Calculated properties

[RPBE//r2SCAN+rVV10] hydroxylated α-cristobalite SiO2(101) (single silanols, 4.9 OH/nm²), reaction O-Pd(acac)* + N2H4 → O-Pd(NHNH2)* + Hacac (co-reactant's ligand exchange; following O-H* + Pd(acac)2 → O-Pd(acac)* + Hacac; the grafted Pd is bonded to one O and one OH of the surface), 1.63 nm² surface cell (remark: not checked against measurements; includes a rearrangement of the surface): adsorption energy prior to reaction (negative values indicate binding) = -1.14 eV
[RPBE//rev-vdW-DF2] formation of Mo(NH)(PF3)* and PF3* from Mo(NH)(PF3)2* on the Mo/N-terminated (001) facet of β-phase Mo2N (remark: only an estimate, as no saddle converged): activation energy from the adsorbed reactant = 0.91 eV
[HISS] ferroelectric orthorhombic HfO2, Al on the Hf site, μ_tot(q = 0) = 1 μB, μ_tot(q = -1) = 0 μB (remark: the same atoms are lower as another defect; this method missed its lab check): (0/1-) acceptor level above the valence band = 1.60 eV, (0/1-) acceptor level below the conduction band = 5.37 eV
[r2SCAN+rVV10//rev-vdW-DF2] CH3O* dissociation to CH3* and O* on Mo/Si-terminated t-MoSi2(110) (remark: not checked against measurements): reaction energy E_rxn, non-interacting separate adsorbates = -0.89 eV
[r²SCAN] diamond-cubic Ge, Li-vacancy pair (Li_i–V_Ge), μ_tot(q = -1) = 2 μB, μ_tot(q = -2) = 1 μB (remark: the spin is unsure; depends on the cell's size; the carrier changes its orbital on the way; less sure for a partly filled level; such barriers missed their lab check, and real ones can be far lower): Marcus barrier height for electron trapping at the defect with charge -1 = 0.22 eV, Marcus hole-capture barrier, q = -2 = 0.35 eV
[r²SCAN] extra Ga atom in amorphous SiOₓ with x = 1.75, averaged over the lowest-energy site in each cell (remark: not checked against measurements; the glass is a bond-switching model; a charge between them is left out, as it didn't stay on the guest; inside a band): (3+/1+) transition level above the valence band = -0.13 eV
[B3LYP-D4/C-PCM] first intermediate in the aqueous cleavage of the Si-Si bond of Si(OH)F-Si on an edge of a ten-atom cage cut from silicon and capped with H, as on a (100) face (a cluster model of silicon) by acid hydrolysis with H3O⁺, 3 further explicit waters, etchant at 1 mol/L, associative path; at this point: adduct: Si–Si(leaving group) distance = 2.354 angstrom
[r2SCAN+rVV10//rev-vdW-DF2] reaction Ir(MeCp)(chd)* → Ir(MeCp)* + chd* on Ir(111) precovered with 5.6 CO per nm², 1.61 nm² cell, chd: 1,3-cyclohexadiene (remark: the same calculation in rev-vdW-DF2 missed its lab check on clean surfaces' barriers; the clean surface's value is doubtful; DFT didn't follow the whole path; it binds differently on the clean surface): ΔΔE_TS (covered − clean, each vs. gas phase) = -0.54 eV
[r2SCAN+rVV10] amorphous CaMgSi2O6, reaction Mg-O + NH3 → Mg-NH2 + H-O of one molecule with one Mg-O bond, at one 1.97 Å bond picked for a low product, with the attacked Mg bonded to 4 O, and the leaving O to 1 Si and 2 Mg at angles of 112° and 125° to the bond, with the molecule beside it, before it reacts (remark: a learned potential made the glass; other bonds change too): partial charge of the attacked magnesium from Bader analysis = 1.68 e, q_Bader(leaving O) = -1.64 e, Bader charge of the molecule-derived N = -1.38 e, Bader effective charge of the H atom that undergoes transfer = 0.45 e
[HSE06] InGaZnO4 in a low-density amorphous state at 4.75 g/cm³, O vacancy (charge +1; the missing O was bonded to 1 In, 1 Ga and 2 Zn; nearest metals Ga at 2.0 Å, In at 2.1 Å, Zn at 2.7 Å, Zn at 2.8 Å and In at 3.3 Å) (remark: not checked against measurements; a learned potential made the glass): relative energy E_rel (zero at the mean of the two neighboring charge states, positive for a never-stable form) = 0.89 eV
[RPBE on r2SCAN geometries] HfC [Fm-3m, #225], Y diffusing by the vacancy mechanism, occupying the Hf lattice site, associated with a missing Hf atom (remark: the same calculation in r2SCAN missed its lab check; a lower path may be missing): activation energy of diffusion at a fixed vacancy concentration = 4.24 eV
[r2SCAN ΔSCF] wurtzite GaN [P63mc], interstitial W, charge 0, atom: N with 1 W at 1.81 Å and 2 Ga at 1.86 to 1.98 Å, 1.8 Å from the defect (remark: such values missed their lab check; metastable, as the same atoms form a lower defect): N 1s core-level shift relative to the perfect crystal = -0.67 eV, initial-state N 1s binding-energy shift with respect to the pristine crystal = -0.41 eV, final-state term of the N 1s CLS (referenced to the defect-free bulk) = -0.26 eV
[PBEsol on HSE06 geometries] rutile SnO2, C on the O site, charge +3, spin 1/2, about C1 symmetry, nucleus: Sn with 5 O at 2.00 to 2.04 Å, 2.81 Å from the atom with the most spin (remark: this charge is never the stable one; a lower, rearranged state exists): spin-up minus spin-down electron count in the atom's Voronoi cell = 0.055 electrons
[r2SCAN on r2SCAN+rVV10 geometries] hydroxylated monoclinic ZrO2(-111) slab carrying 2.3 terminal OH groups, 2.3 bridging OH groups and 2.3 H2O molecules per square nanometer of surface, N atom (in C9H24HfN3; bonded to 2 C and Hf, and to Zr of the surface) of the adsorbed product of the step O-H* + Hf(NEtMe)4 → O-Hf(NEtMe)3* + HNEtMe, adsorbate coverage of 0.75 per nm² (remark: the product may have lower forms): Bader atomic charge q(N) in the electronic ground state = -1.31 e, N Bader charge (core-hole state, incl. hole charge) = -1.21 e, number of electrons gained by the adsorbate on core-hole formation from Bader analysis, which overestimates the charge transfer = 0.21
[PBEsol] single Al adatom at an A step (with a square microfacet) of Ti(0001): nearest-neighbor Ti distance at the step foot = 2.70 angstrom, unsigned Hirshfeld atomic spin moment at the foot of the step = 0.01 μ_B
[r²SCAN] InP [F-43m, #216], P vacancy in the core of a perfect screw dislocation, Burgers vector 1/2⟨110⟩, line along ⟨110⟩, core structure: glide set, reconstructed with a double period, one defect per 16.7 Å of line (remark: this method missed its lab check in Si; may include the metastable core's own relaxation): defect–dislocation binding energy at EF = EV + 0.25 eV, positive for attraction = 1.57 eV, defect–dislocation binding energy at EF = EV + 0.93 eV, positive for attraction = 1.82 eV
[r²SCAN] H-terminated Si(100)-(2×1) (initially one H per dimer atom) with 1.7 H atoms per nm² replaced by I, recoil ejection of I from the surface, primary knock-on atom I in the topmost position, 1 I–Si bond to the slab, directed along the normal toward vacuum, 1.18 nm² cell, 0 K (remark: on a coarse k-mesh that may miss the band edges): theoretical initial band gap of the slab (before the kick) = 1.69 eV
[RPBE] one Ge atom adsorbed on bare β-Mo2N-type tetragonal W2N(001) (remark: the same calculation in r2SCAN+rVV10 missed its lab check on barriers; the surface is metastable, as it has a lower form): ΔE_hop, easy direction = 1.382 eV
[RPBE on r2SCAN geometries] AuAl2 [Fm-3m], Sc migration by the vacancy mechanism, on Al's site, paired with a vacancy of Al (remark: the same calculation in r2SCAN missed its lab check): activation energy of diffusion at a fixed vacancy concentration = 0.77 eV
[r2SCAN+rVV10//rev-vdW-DF2] SiH2Cl2 adsorbed on Si-terminated TaSi2(10-12) precovered with 6.5 I per nm², 1.53 nm² surface supercell (remark: the same calculation in rev-vdW-DF2 missed its lab check on clean surfaces; the surface itself rearranges; an adsorbed state may be short-lived; it may split as it lands; the search may have missed a lower arrangement of the layer; it binds differently on the clean surface): change in E_ads with respect to the pristine surface (positive = less strongly bound) = 0.50 eV
[HSE06-D3(BJ)//r2SCAN+rVV10] H-covered (000-1) surface of InN, reaction H* → H(g) (desorption of a radical) at a surface N atom, 3/4 ML H, 1.30 nm² supercell (remark: not checked against measurements): desorption energy, ΔE_des = 4.79 eV
[DD-PBE0 on HSE06 geometries] zinc-blende GaAs [F-43m], S on As's site next to a vacancy of Ga, charge 0, spin 1, about Cs symmetry, nucleus: S with 3 Ga at 2.37 Å, part of the defect, 4.01 Å from the atom with the most spin (remark: the ground state is unsure): ³³S quadrupolar coupling constant CQ = 19.0 MHz, spin-up minus spin-down electron count in the atom's Voronoi cell = 0.012 electrons
[r2SCAN+rVV10//rev-vdW-DF2] the reaction N(CH3)2* → CH3NCH2* + H* on Si-terminated Mo3Si(110) precovered with 11.8 O per nm², 1.35 nm² cell (remark: the same calculation in rev-vdW-DF2 missed its lab check on clean surfaces' barriers; the layer has a lower arrangement that the search missed; the surface itself rearranges): ΔΔE_TS (covered − clean, each vs. gas phase) = -0.25 eV
[harmonic transition-state theory on RPBE//rev-vdW-DF2] reaction EtCpH* → (EtCp)* + H* on Ni/Si-terminated NiSi(111) precovered with 1.9 (EtCp) per nm², 1.54 nm² cell, EtCpH: 1-ethylcyclopentadiene: log10(k_rev/s⁻¹) at 300 °C, per site at unit coverages = 1.3
[CCSD(T)//ωB97X-D3(BJ)] gas-phase dissociative ionization e⁻ + PhCF3 → C7H5F2 (SMILES F[C](F)c1ccccc1) + F⁺ + 2 e⁻, parent molecule: trifluoromethylbenzene: Eth (thermochemical, 0 K) = 22.46 eV
[PBE0-D3(BJ)//ωB97X-D3(BJ)] homogeneous gas-phase protolytic reaction between MoO2(OH)Cl and H2O producing MoO2(OH)2 and HCl (remark: the same calculation in ωB97M-V missed its lab check on activation energies): ΔH‡ (298 K, singlet path, vs. separated reactants) = 38.1 kJ/mol
[PBE0-D3(BJ)//ωB97X-D3(BJ)] product complex of the gas-phase ligand exchange Ni(tmeda)Cl2 + SiH2I2 → Ni(tmeda)ClI + SiH2ClI, triplet; tmeda: tetramethylethylenediamine (remark: not checked against measurements): ΔH(298 K) relative to separated reactants = -52.6 kJ/mol
[PBEsol on r2SCAN geometries] rearranged form of bare β-Si3N4(0001), one impact of a neutral 15 eV Ar atom, incident along the normal, aimed at a point 0.1 Å from the highest atom, which is N, on a line that passes 0.10 Å from N at the top and 1.47 Å from Si 0.6 Å below the top, slab at 0 K, at the moment of the greatest force on the projectile (remark: not checked against measurements; one trajectory, not a mean): PE vs. resting slab + distant projectile = 5.48 eV
[RPBE] GaSb [F-43m], under a constant hydrostatic tension of 2 GPa, in shear on (111) along [11-2], other stresses relaxed, stress and strain counted from the hydrostatic state: true (Cauchy) shear stress when sheared by 1.4% = 0.30 GPa, true (Cauchy) shear stress when sheared by 3.5% = 0.74 GPa, true (Cauchy) shear stress when sheared by 7% = 1.40 GPa, true (Cauchy) shear stress when sheared by 10.5% = 1.97 GPa, true (Cauchy) shear stress when sheared by 14% = 2.45 GPa, true (Cauchy) shear stress when sheared by 17.5% = 2.85 GPa
[r2SCAN molecular dynamics] bare Cu(111), one impact of a neutral 25 eV Ar atom, incident along the normal, on a line that passes 0.71 Å from Cu at the top and 1.90 Å from Cu at the top, slab at 0 K (remark: one trajectory, not a mean): final kinetic energy of the remaining atoms after 542 fs = 4.38 eV, potential energy change at the end of the simulation (542 fs) = 4.22 eV, dissipated energy E_diss from damping that mimics the surrounding solid (end of run, 542 fs) = 11.40 eV
[ωB97M-V//ωB97X-D3(BJ)] the gas-phase protolysis Al(CH3)2Cl + CH3C(O)OH → Al(CH3C(O)O)(CH3)Cl + CH4: κ_Eck at 100 °C for the highest-lying TS = 1, κ_Eck at 200 °C for the highest-lying TS = 1, κ_Eck at 300 °C for the highest-lying TS = 1, κ_Eck at 400 °C for the highest-lying TS = 1
[r2SCAN on HSE06 geometries] 4H-SiC [P63mc], Be on Si's site next to Ti on Si's site, 4H polytype, charge -1, spin 1/2, on the hexagonal site of Si and the quasi-cubic site of Si, about C1 symmetry, nucleus: Be with 3 C at 1.82 to 1.84 Å, part of the defect, 2.25 Å from the atom with the most spin: A_iso(⁹Be) = 4.15 MHz, dipolar hyperfine coupling constant T of ⁹Be (A∥ = a_iso + 2T) = -1.40 MHz, beryllium-9 nuclear quadrupole coupling constant (NQCC) = 1.53 MHz, spin-up minus spin-down electron count in the atom's Voronoi cell = 0.048 electrons